TaAg$_3$Te$_4$ (space group P$\bar{4}$3m) by r2SCAN+rVV10 → formation energy -0.21 eV per atom
Hf$_2$ScN$_3$ (space group P$\bar{3}$m1) by r2SCAN, from the optical spectrum → plasma energy of the free electrons 7.09 eV
TiKCsO$_3$ (space group C2/c) by r2SCAN (remark: without LO-TO splitting) → highest zone-center phonon 784 cm⁻¹
Y2ScN3 (space group P-3m1) by AMSET without the carriers' screening of phonons (r2SCAN's bands fitted to HSE06's, with spin-orbit coupling) → share of polar phonons in the pure crystal's scattering of electrons at 300 K 96 %, ratio of the best axis's peak power factor with electrons at 300 K by AMSET to the worst axis's at that doping 1.0, peak power factor with electrons at 300 K by AMSET along the best axis 21.5 μW/(cm K²), conductivity with 10¹⁹ electrons per cm³ at 300 K by AMSET 588 S/cm, mobility with 10¹⁹ electrons per cm³ at 300 K by AMSET 367 cm²/(V s)
SnZnLi$_2$Se$_4$ (space group Pc) by r2SCAN+rVV10 → density 4.37 g/cm³, energy above competing phases -15 meV/atom, cohesive energy 3.33 eV/atom; vs experimental value: density 4.362 g/cm³ (monoclinic, calculated from X-ray cell)
Sn$_5$Sc$_2$ (space group Pmmn) by r2SCAN → ratio of the second-greatest to the greatest of the three principal plasma energies 0.93, share of sunlight that a flat surface absorbs 33 %, transmittance of daylight through a film 10 nm thick 19 %, plasmonic quality −ε1/ε2 at 633 nm 0.36, reflectance at 633 nm 65 %, contrast of the reflectance between polarisations at 633 nm 8 points
(10$\bar{2}$)-oriented CsTeSe$_3$ surface (space group P2$_1$/c) by r2SCAN+rVV10 → surface energy 0.24 J/m²
Mg$_5$Y$_3$ (space group Cmmm) by r2SCAN → density 3.04 g/cm³, energy above competing phases 22 meV/atom, cohesive energy 2.70 eV/atom, states at Fermi level 0.69 per eV per atom
(100)-oriented Sn$_2$CdMgAs$_4$ surface (space group I$\bar{4}$) by r2SCAN+rVV10 → surface energy 0.78 J/m²
Ru$_2$GeP (space group P2$_1$/c) by r2SCAN with the coupling to phonons → Sommerfeld coefficient γ in r2SCAN, with any correction for spin-orbit coupling 2.94 mJ/(mol K²)
rock salt strontium polonide by AMSET without the carriers' screening of phonons (r2SCAN's bands fitted to HSE06's, with spin-orbit coupling) → mobility of electrons at 900 K by AMSET 14 cm²/(V s), peak power factor with electrons at 900 K by AMSET 16.1 μW/(cm K²), Seebeck coefficient with 10¹⁹ electrons per cm³ at 900 K by AMSET -434 μV/K, peak figure of merit with electrons at 900 K for an assumed lattice 0.82, mobility of electrons at 900 K by AMSET along the second-best axis 14 cm²/(V s), rate at which polar phonons scatter electrons in the pure crystal at 900 K 332.7 per ps
zinc blende beryllium polonide (space group F$\bar{4}$3m) by a thermal average over PBEsol's bands (fitted to HSE06's, with spin-orbit coupling) → holes' conductivity mass on HSE06's bands 0.300 mₑ
KNbO$_8$P$_2$ (space group P2$_1$/c) by G0W0 with spin-orbit coupling → calculated band gap 6.59 eV
AlMg$_2$AgSe$_4$ (space group I$\bar{4}$2m) by Boltzmann equation in r2SCAN+rVV10 → share of the lattice thermal conductivity that is tunnelling between modes at 300 K by the Boltzmann equation in r2SCAN 4.00 %, ratio of the best direction's lattice thermal conductivity to the worst's at 300 K by the Boltzmann equation in r2SCAN 1.04, lattice thermal conductivity in its worst direction at 300 K by the Boltzmann equation in r2SCAN 2.49 W/(m K), mean width of the phonons, as a share of their frequency, at 300 K by the Boltzmann equation in r2SCAN 2.00 %, mean lattice thermal conductivity at 300 K by the Boltzmann equation in r2SCAN 2.56 W/(m K)
Nd6RuO12 (space group R-3, rhombohedral) by r2SCAN (remark: 4f moments left out; the magnetic order is undecided) → largest atomic moment 1.10 μB, magnetisation 0.08 T, lead of parallel spins over the best other order 1 meV per magnetic atom
Ag2InBSe4 (space group I-4) by HSE06 → calculated least direct gap 1.63 eV